We ran rev-vdW-DF2 on MoO(OH)Cl2 adsorbed on Mo/N-terminated β-Mo2N(001) and found that its minimum Mo(ads)-Mo(surf) bond distance is 2.78 Å, its minimum bond length from adsorbed-species chlorine to surface molybdenum is 2.48 Å, its minimum bond length from adsorbed-species oxygen to surface molybdenum is 2.01 Å, its d_max(Mo-Cl) within the adsorbate is 2.49 Å, its d_max(Mo-O) within the adsorbate is 2.06 Å and its internal O-H bond length of the adsorbate is 0.98 Å.
When MoO(OH) adsorbed on Mo(321) is calculated with rev-vdW-DF2, the minimum Mo(ads)-Mo(surf) bond distance is 2.48 Å, the minimum bond length from adsorbed-species oxygen to surface molybdenum is 2.02 Å, the d_max(Mo-O) within the adsorbate is 2.06 Å and the internal O-H bond length of the adsorbate is 0.98 Å.